{"compound": "ScSb3Se4Te2", "space_group": "R3m", "system": "ε_biax = +0.5% in the (0001) plane", "method": "DFT-LDA", "mean atomic volume [Å³ per atom]": 26.9}
{"compound": "Pb3Hf2SnO9 (lead hafnium tin oxide)", "space_group": "P4mm", "method": "GGA-PBE", "conduction-band effective mass [m_0]": 0.33}
{"compound": "Sr-Be-Ti-Pb compound SrBeTiPb2", "space_group": "P4/nmm", "method": "GGA-PBEsol", "spin polarization P close to the Fermi level [%]": -11.33}
{"compound": "Zr-Ag compound ZrAg", "space_group": "P4/mmm", "method": "GGA-PBEsol", "formation enthalpy [eV per atom]": -0.07}
{"compound": "GdNiSb (gadolinium nickel antimonide)", "space_group": "F-43m", "method": "GGA-PBE", "frequency of the lowest Γ-point optical mode (negative values denote imaginary frequencies) [cm⁻¹]": 151.4}
{"compound": "TiMoCo", "space_group": "Ima2", "system": "+2.4% biaxial strain in the (100) plane, other dimensions held", "method": "GGA-PBEsol", "N(E) within ~0.2 eV of EF [states/eV per atom]": 1.111, "E_strained − E_unstrained [meV per atom]": 23.57, "mean in-plane normal stress in the tension-positive convention [GPa]": 10.79}
{"compound": "Nb3TiO8 (niobium titanium oxide)", "space_group": "P2/m", "system": "+1.5% strain applied along the [001] axis", "method": "MACE-MPA-0 (machine-learned potential)", "mean atomic volume [Å³ per atom]": 11.9}
{"compound": "Hf5Al2C3 (hafnium aluminum carbide)", "space_group": "R-3m", "system": "at a pressure of 12 GPa", "method": "GGA-PBE", "length of lattice vector a [Å]": 3.213, "lattice parameter c [Å]": 49.80, "density [g/cc]": 10.99, "⟨dNN⟩ [Å]": 2.362, "minimum distance from Hf to its nearest neighbors [Å]": 2.198, "maximum first-shell bond length around hafnium [Å]": 2.304}
{"compound": "NaLiTa2O6 (sodium lithium tantalum oxide)", "space_group": "R3", "system": "+1.5% strain applied along the [1-100] axis", "method": "GGA-PBEsol", "lattice parameter c [Å]": 13.68, "density [g/cc]": 7.084, "⟨dNN⟩ [Å]": 1.994, "minimum distance from O to its nearest neighbors [Å]": 1.926, "maximum first-shell bond length around oxygen [Å]": 2.312, "mean strain normal to the load axis [%]": -0.286}
{"compound": "Ca-Hf-Ag-Sn compound CaHfAg2Sn4", "space_group": "P4/mmm", "system": "-0.5% strain applied along the [110] axis", "method": "GGA-PBEsol", "N(E) within ~0.2 eV of EF [states/eV per atom]": 0.418, "E_strained − E_unstrained [meV per atom]": 0.201, "axial stress under uniaxial loading (tensile positive) [GPa]": -0.484}
{"compound": "Ta2WMoS8 (tantalum tungsten molybdenum sulfide)", "space_group": "Pmm2", "method": "r²SCAN+D3(BJ)", "maximum first-shell bond length around sulfur [Å]": 2.463}
{"compound": "SrGaAl2Si (strontium gallium aluminum silicide)", "space_group": "P-3m1", "system": "[1-100] axis strained by +2%, remaining dimensions unchanged", "method": "RPBE", "calculated VBM–CBM gap [eV]": 0.00}
{"compound": "SnOS", "space_group": "P213", "method": "r²SCAN", "mean atomic volume [Å³ per atom]": 15.7}
{"compound": "InSbTe3", "system": "nanosheet", "method": "PBE+D3", "calculated minimum direct energy gap [eV]": 1.002}
{"compound": "Ga4As3Sb", "space_group": "Amm2", "method": "GGA-PBEsol", "mean atomic volume [Å³ per atom]": 24.1}
{"compound": "Y-Hf-Fe-Co compound YHfFe2Co2", "space_group": "Imm2", "method": "GGA-PBE", "magnetic moment [μ_B/atom]": 0.82}
{"compound": "ScGa4AlN6", "space_group": "P3m1", "method": "r²SCAN", "orientationally averaged effective hole mass (harmonic average) [m_0]": 1.091}
{"compound": "Ge3Si", "space_group": "P3m1", "system": "+1.2% biaxial strain in the (0001) plane", "method": "GGA-PBEsol", "mean atomic volume [Å³ per atom]": 22.6}
{"compound": "Ir-Co compound Ir2Co3", "space_group": "Immm", "system": "(001) plane strained biaxially by -2.25%, remaining dimensions unchanged", "method": "GGA-PBE", "N(E) within ~0.2 eV of EF [states/eV per atom]": 1.257, "spin polarization P close to the Fermi level [%]": -23.86, "largest local spin magnetic moment μ_spin [μB]": 1.557, "E_strained − E_unstrained [meV per atom]": 24.97, "mean in-plane normal stress in the tension-positive convention [GPa]": -14.88}
{"compound": "AlB5As6", "space_group": "Amm2", "method": "GFN1-xTB (tight binding)", "N(E) within ~0.4 eV of EF [states/eV per atom]": 0.108}
{"compound": "BaCaCr2O6 (barium calcium chromium oxide)", "space_group": "P4/mmm", "system": "ε_biax = -1% in the (001) plane", "method": "GGA-PBE", "remark": "not the ground state", "N(E) within ~0.2 eV of EF [states/eV per atom]": 0.693, "spin polarization P close to the Fermi level [%]": 96.45}
{"compound": "Cu2PbSnTe4", "space_group": "I-4", "method": "r²SCAN", "N(E) within ~0.2 eV of EF [states/eV per atom]": 0.372}
{"compound": "GaS (gallium sulfide)", "system": "nanosheet", "method": "rev-vdW-DF2", "E_vac − E_CBM [eV]": 3.85}
{"compound": "PtPdSi2 (platinum palladium silicide)", "space_group": "P21/m", "method": "GGA-PBEsol", "length of lattice vector a [Å]": 5.571, "unit-cell edge length b [Å]": 3.530, "lattice parameter c [Å]": 5.983, "density [g/cc]": 10.10, "⟨dNN⟩ [Å]": 2.426, "β (conventional cell) [°]": 90.13}
{"compound": "MgY2C2 (magnesium yttrium carbide)", "space_group": "P-6m2", "method": "PET-OMat-S (machine-learned potential)", "formation enthalpy [eV per atom]": 0.16}
{"compound": "NbW2CN2", "space_group": "P-6m2", "system": "-2.4% strain applied along the [0001] axis", "method": "DFT-LDA", "mean atomic volume [Å³ per atom]": 10.1}
{"compound": "SnO", "system": "sheet", "method": "r²SCAN", "E_vac − E_CBM [eV]": 2.37}
{"compound": "CsKGe2Cl6", "space_group": "P4/mmm", "method": "MACE-MPA-0 (machine-learned potential)", "frequency of the lowest Γ-point optical mode (negative values denote imaginary frequencies) [cm⁻¹]": -132.1}
{"compound": "AgTaP2", "space_group": "R-3m", "system": "at 5 GPa", "method": "GGA-PBEsol", "calculated VBM–CBM gap [eV]": 0.00}
{"compound": "Li3ScGa2S6 (lithium scandium gallium sulfide)", "system": "nanosheet", "method": "PET-OMat-S (machine-learned potential)", "mean in-plane stiffness (2D Young's modulus) [N/m]": 18.72}
{"compound": "K2As2SnS6", "space_group": "P-3", "method": "GGA-PBE", "frequency of the lowest Γ-point optical mode (negative values denote imaginary frequencies) [cm⁻¹]": 54.71, "one-third of the trace of the high-frequency dielectric tensor": 6.163, "zero-frequency electronic refractive index (directional average)": 2.483}
{"compound": "post-perovskite CaIrO3", "system": "ε_biax = +1.6% in the (001) plane", "method": "GGA-PBEsol", "N(E) within ~0.2 eV of EF [states/eV per atom]": 0.566, "spin polarization P close to the Fermi level [%]": -10.04, "largest local spin magnetic moment μ_spin [μB]": 0.230, "E_strained − E_unstrained [meV per atom]": 6.043, "mean in-plane normal stress in the tension-positive convention [GPa]": 5.519}